First-principles data

Compound, Space group, Case, Method, Remark, Result
cubic In2O3, -, "point defect Mg_In, charge +1, spin 1, on the In site with 6 O at a mean 2.19 Å, about C1 symmetry, nucleus: O with 1 Mg at 2.06 Å and 2 In at 2.26 to 2.28 Å, 3.08 Å from the atom with the most spin", PBEsol on HSE06 geometries, "a lower, rearranged state exists", isotropic hyperfine interaction with the oxygen-17 nucleus -13.6 MHz; ¹⁷O axial hyperfine parameter b with A∥ = a + 2b -37.1 MHz; ¹⁷O CQ -7.62 MHz; Voronoi spin population of the atom 0.515 electrons
amorphous SiO2 with 4.1 OH/nm², -, "reaction O-[C4H12NSi]* + MoCp2H2 → O-MoH(C5H5)2* + [C4H12NSi]H (MoCp2H2 = bis(cyclopentadienyl)dihydridomolybdenum) at a full inhibitor layer of bis(dimethylamino)dimethylsilane (bound by SiMe2(NMe2)2 + H* → SiC4H12N* + C2H7N; 2.1 per nm²), less one molecule per cell,, 1.45 nm² of surface per supercell", optB88-vdW//r²SCAN+rVV10, not checked against measurements; an unconfirmed saddle; one patch of a glass that a learned potential made; the reference layer relaxed to a lower form; the slab has a lower form, apparent barrier (transition state vs. separated reactants) 1.83 eV; activation barrier from the adsorbed state 2.85 eV
non-crystalline Ga-Zn oxide of metal composition Ga:Zn = 1:1, -, "H atom (neighbours Ga at 1.64 Å (which has 3 O), Zn at 1.96 Å (3 O); nearest O at 2.82 and 2.84 Å) at an O vacancy holding one H (charge 0; as H on metal; the missing O was bonded to 2 Ga and 1 Zn; nearest metals Ga at 1.8 Å, Zn at 2.0 Å, Ga at 2.9 Å, Zn at 3.0 Å and Zn at 3.1 Å)", LAK on r²SCAN geometries, not checked against measurements; a learned potential made the glass; this form is never the stable one in HSE06, ¹H isotropic hyperfine parameter a 19.7 MHz; ¹H A-tensor principal value (smallest by absolute value) 16.0 MHz; principal hyperfine parameter Aii of ¹H (second largest in magnitude) 16.1 MHz; ¹H hyperfine coupling tensor principal component (largest in magnitude) 26.9 MHz
gaseous NbS, -, name: niobium monosulfide, ωB97M-V//ωB97X-D3(BJ), not checked against measurements, vertical IP 7.15 eV; first adiabatic ionization energy 7.13 eV
"Hf0.5Zr0.5O2:(Lu,Ta) in the polar Pca2₁ phase, on 3.12% and 3.12% of cation sites respectively", -, "stress-free, one Hf15Zr15LuTaO64 SQS, monodomain, 1 = long axis, 3 = polarization direction with fluorite as the nonpolar reference", r²SCAN+rVV10, not checked against measurements, stiffness coefficient C11 387 GPa; stiffness coefficient C22 401 GPa; stiffness coefficient C33 387 GPa; stiffness coefficient C23 130 GPa; stiffness coefficient C13 113 GPa; stiffness coefficient C12 150 GPa
gas-phase reaction CH3CH(CH3)NHCCH → CH3CHCH3 + CHCNH, -, -, r²SCAN+rVV10//PBE0-D3(BJ), not checked against measurements, enthalpy change for the reaction at 298 K 237.4 kJ/mol
gaseous GeMeF2, -, name: difluoro(methyl)germanium, binary-encounter-Bethe (BEB) theory on Hartree-Fock orbitals with an ωB97M-V threshold, not checked against measurements, "rate coefficient for ionization by electron impact (Maxwell–Boltzmann distribution, k_BT_e = 2 eV) 1.1e-16 m³/s; rate coefficient for ionization by electron impact (Maxwell–Boltzmann distribution, k_BT_e = 3 eV) 8.7e-16 m³/s; rate coefficient for ionization by electron impact (Maxwell–Boltzmann distribution, k_BT_e = 5 eV) 6.3e-15 m³/s; rate coefficient for ionization by electron impact (Maxwell–Boltzmann distribution, k_BT_e = 10 eV) 3.9e-14 m³/s"
RhAl, Pm-3m, "free-standing 1.05 nm thick (110) film, 5 layers of atoms, upper face decorated with ordered fluorine adatoms at an areal density of 8 nm⁻²", DFT-r2SCAN, this method missed its lab check on elements' work functions, work function Φ averaged over both faces 4.99 eV
a-InGaZnO (In:Ga:Zn = 1:2:1), -, "In atom (neighbours O at 2.14, 2.15, 2.26 and 2.26 Å; H at 2.23 Å; nearest metal Zn at 3.02 Å; 1.71 Å from the defect) with the most spin in its sphere at an O vacancy holding one H (charge 0; as H on metal; the missing O was bonded to 2 In, 1 Ga and 1 Zn; nearest metals In at 1.7 Å, Zn at 1.9 Å, Ga at 2.5 Å, In at 2.7 Å and Zn at 3.9 Å)", LAK on r²SCAN geometries, a learned potential made the glass; this form is never the stable one in HSE06, s-like net spin within the atom's PAW radius 0.099 electrons; p spin population ρp inside the atom's PAW sphere 0.065 electrons; d-projected spin population within the atomic PAW sphere 0.002 electrons
product complex for the gas-phase abstraction reaction AlH(CH3)2 + NH2 → Al(CH3)2 + NH3, -, spin doublet, ωB97X-D3(BJ), -, r(Al–H) of the scissile bond 2.65 Å; Mayer bond order of the Al–H bond broken in the reaction 0.00; nitrogen–hydrogen distance for the bond that the reaction forms 1.02 Å; Mayer bond order of the N–H bond formed in the reaction 0.97
gas-phase dissociative ionization e⁻ + AuMe → Au + CH3⁺ + 2 e⁻, -, -, CCSD(T)//ωB97X-D3(BJ), not checked against measurements, thermochemical threshold Eth(0 K) 12.48 eV
gaseous Pd(O2CH)⁻, -, "singlet, rearranged, anion of: (formato)palladium", B2GP-PLYP-D3(BJ)//ωB97X-D3(BJ), -, ΔE_elec(triplet − singlet) 0.67 eV
"Si(100)-(2×1), with one OH and one H on each dimer, and every OH on the same side of the row", -, "reaction O-H* + AlCl3 → O-AlCl2* + HCl (first ligand exchange), 1.18 nm² cell", HSE06-D3(BJ)//r²SCAN+rVV10, "its k-points omit Γ, so the gap may be too wide", "lowest unoccupied energy level of the product slab with respect to vacuum, without any gaseous by-product -4.17 eV"
Mo(110) (clean surface), -, "C atom (in C5MoO5; bonded to O and Mo, and to 3 Mo of the surface; one of 3 alike) of the adsorbed product of the step Mo(CO)6 → Mo(CO)5* + CO*, θ = 0.89 nm⁻²", r²SCAN+rVV10, the product may have lower forms, bonded C–O distance 1.28 Å; bonded C–Mo distance 2.12 Å; distance from C to the nearest surface Mo atom 2.25 Å; d_max(C–Mo_surf) 2.35 Å; vertical distance above the highest heavy atom of the adsorbate-free surface 1.6 Å
fluorine-passivated β-Ga2O3(010) with 11.6 fluorine atoms per nm², -, "ligand transfer F* + SiHCl(CH3)2 → Cl* + SiHF(CH3)2, which hands Cl to a top Ga atom (originally bonded to 3 F and 2 O), periodic surface cell, 1.37 nm² in area", rev-vdW-DF2//r²SCAN+rVV10, "r2SCAN+rVV10 missed its lab check on barriers; the surface is metastable, as it has a lower form", activation energy from the adsorbed state 0.61 eV; energy of the transition state relative to the isolated reactants -0.28 eV; reverse barrier from the adsorbed products 0.08 eV
cleavage of the Si–N bond of the silicon nitride cluster model Si(NHSiH3)(NH2)2-NHSiH3 by H3PO4 in aqueous solution, -, "3 extra explicit H2O, [etchant] = 1 M, associative pathway", ωB97M-V/SMD//B3LYP-D4, "this method missed its lab check; the change with temperature is unreliable; probably overstates the barrier, as another protonated group would leave first; ωB97M-V's Si-N barriers are far below those from measured etch rates", maximum Gibbs energy rise from the reactants or any on- or off-path minimum to a later transition state at 80 °C 56.1 kJ/mol; base-10 logarithm of the per-bond Eyring rate in s⁻¹ at 80 °C and an etchant concentration of 1 mol L⁻¹ 4.6; maximum Gibbs energy rise from the reactants or any on- or off-path minimum to a later transition state at 160 °C 59.1 kJ/mol; base-10 logarithm of the per-bond Eyring rate in s⁻¹ at 160 °C and an etchant concentration of 1 mol L⁻¹ 5.8
amorphous HfO2 with 6.7 OH per nm², -, "reaction O-H* + ZrCp(NMe2)3 → O-Zr(C5H5)(NMe2)2* + HNMe2 (first ligand exchange), 1.19 nm² cell", r²SCAN+rVV10, one patch of a glass that a learned potential made; other bonds change too, Zr-O bond length of the newly formed bond in the product 1.94 Å
Pd2B, Pnnm, "averaged over orientations, single crystal with fully diffuse surfaces", r²SCAN + a Boltzmann size-effect model, not checked against measurements; its bulk resistivity comes from a calculation that missed its lab check, thin-film resistivity at 295 K and 5 nm thickness 28.3 uOhm cm; thin-film resistivity at 295 K and 10 nm thickness 21.1 uOhm cm; thin-film resistivity at 295 K and 20 nm thickness 17.2 uOhm cm; thin-film resistivity at 295 K and 50 nm thickness 14.9 uOhm cm
rutile SnO2, P42/mnm, "N_O–V_O pair, charge +1, atom: Sn with 1 N at 1.99 Å and 4 O at 1.99 to 2.07 Å, 2.0 Å from the defect", HSE06 ΔSCF on r²SCAN geometries, "such values missed their lab check, which had only other elements", Sn 3d binding energy shift with respect to the pristine bulk 0.33 eV
Mg-substituted wurtzite ZnO (50% of all cation sites) with neighboring c-plane cation layers filled one by one, -, "free of stress, Zn24Mg24O48 per cell, easiest unconstrained route found for 180° polarization switching in 48 formula units", r²SCAN+rVV10, -, V/N_cation at the transition state 22.71 Å3; c/a ratio in the transition-state geometry 1.366; computed E_gap (at the transition state) 2.32 eV
(110)-oriented ZnF2 surface, -, "reaction Zn* + 2 F* + CO(g) → Zn vacancy + ZnF2(CO)(g) at a top Zn atom (originally bonded to 5 F), periodic surface cell, 1.65 nm² in area", ωB97M-V//r²SCAN+rVV10, not checked against measurements, overall energy of reaction per atom etched 3.64 eV
gas-phase reaction Si(CH3)3(OCH3) + Si(OH)3(Si(OH)3) → Si(CH3)3(Si(OH)3) + Si(OH)3(OCH3), -, "second reactant: a molecular model of an oxygen vacancy, which is an Si-Si bond; surface modeled: silica", transition-state theory with Eckart tunneling on r²SCAN-D4//ωB97X-D3(BJ), not checked against measurements, log10(k∞/cm³ molecule⁻¹ s⁻¹) at 100 °C -37.1; log10(k∞/cm³ molecule⁻¹ s⁻¹) at 200 °C -33.0; log10(k∞/cm³ molecule⁻¹ s⁻¹) at 300 °C -30.3; log10(k∞/cm³ molecule⁻¹ s⁻¹) at 400 °C -28.4
layered Ruddlesden-Popper perovskite Sr3Ti2O7, -, "(001) film clamped to the lattice of SrMoO3, space group Cmc21, the ideal Ruddlesden-Popper cell's axes a ≤ b, single domain at 0 K and fixed strain", DFT-PBEsol, "the same calculation in r2SCAN+rVV10 missed its lab check; functionals give different space groups; the cell is polar, so this may be a frozen ferroelectric's response", average static permittivity ⟨εs⟩ 99.3; static relative permittivity along the film normal 25.1; static relative permittivity along the a axis 136; b-axis static dielectric constant 136; static permittivity εc 25.1
monoclinic ZrO2, P21/c, "point defect Al_Zr, overall spin moment 2 μB when the defect charge is +1, 1 μB when it is 0", DFT-r2SCAN, the same atoms are lower as another defect, configuration-coordinate difference ΔQ between the q = +1 and q = 0 equilibrium geometries 1.92 amu^½ Å; maximum displacement of any atom between the q = +1 and q = 0 geometries 0.14 Å
an isolated pair of neutral Na and Cl atoms, -, "lowest electronic state found, relative to the separate atoms", scalar-relativistic ωB97M-V, not checked against measurements, two-body interaction energy at 1.5 Å separation 5.230 eV; two-body interaction energy at 1.6 Å separation 2.042 eV; two-body interaction energy at 1.8 Å separation -1.765 eV; two-body interaction energy at 2 Å separation -3.470 eV
gas-phase dissociation SbCl2(NHMe) → SbCl2 + NHMe, -, -, r²SCAN-D4//ωB97X-D3(BJ), not checked against measurements, ΔE_diss(0 K) 2.43 eV
the gas-phase reaction Si(NEtMe)4 + HF → SiF(NEtMe)3 + HNEtMe, -, -, r²SCAN-D4//PBE0-D3(BJ), not checked against measurements; the barrier from the reactants' complex may be much higher, single-step enthalpy barrier at 298 K from separated reactants 24.6 kJ/mol
the reaction C6H6* → cyclo[CCHCHCHCHCH]* + H* on Si-terminated tetragonal MoSi2(112), -, -, optB88-vdW//rev-vdW-DF2, not checked against measurements, reaction energy at infinite separation of the adsorbed species -0.40 eV
"shorted Hf0.5Zr0.5O2-based FeCAP (Pca21 phase, (111) orientation) with Ir(111) electrodes", -, "8-cation-layer film, cation-ordered, fcc Ir electrodes strained to the film's lattice, monodomain, sharp interfaces, polarization referenced to the cubic fluorite phase", r²SCAN+rVV10, not checked against measurements, internal electric field along the film normal (positive along the polarization) 0.7 MV/cm
a-InGaZnO (In:Ga:Zn = 5:1:6), -, "Zn atom (bonded to 4 O; 2.61 Å from the defect) at interstitial H (charge +1; as a hydroxyl; nearest metals Zn at 2.6 Å, Zn at 2.6 Å, In at 2.6 Å, Zn at 2.8 Å and Zn at 2.8 Å)", DFT-r2SCAN, "not checked against measurements; a learned potential made the glass; includes a lasting rearrangement of the glass; without the cell's charged background, about 0.2 eV higher per unit of positive charge; with the core hole its sign may differ", initial-state Zn 1s core-level shift (CLS) from the mean Zn binding energy in the defect-free film 0.20 eV; defect-induced initial-state shift in the Zn 1s binding energy of the same atom 0.14 eV
the reaction Ir(cod)(Cp)* + O* → Ir(cyclo[CCH2CH2CHCHCH2CH2CH])(Cp)* + OH* on Ir(111), -, "cod: 1,5-cyclooctadiene", harmonic transition-state theory on RPBE//rev-vdW-DF2, "a lower path, on which other bonds change too, may exist", "lg(kf/s⁻¹) at 200 °C, site-normalised, unit coverages 3.1; lg(kf/s⁻¹) at 300 °C, site-normalised, unit coverages 4.9; lg(kf/s⁻¹) at 400 °C, site-normalised, unit coverages 6.1; log10 of the reverse rate constant in s⁻¹ at 300 °C, per site at unit coverages -4.2"
polar Pca2_1 HfO2(001) slab between two RuAl(110) electrodes held at the same potential, -, "sharp-interface monodomain model, 8 cation planes, RuAl (CsCl prototype) strained to the film's in-plane cell, cubic fluorite reference for P", r²SCAN+rVV10, the same calculation in HSE06 missed its lab check, electron injection barrier at the electrode from which the polarization points away 1.87 eV; electron injection barrier at the electrode to which the polarization points 2.32 eV; φBp at the interface where P points from the electrode into the film 3.13 eV; p-type Schottky barrier with polarisation pointing towards the interface 2.68 eV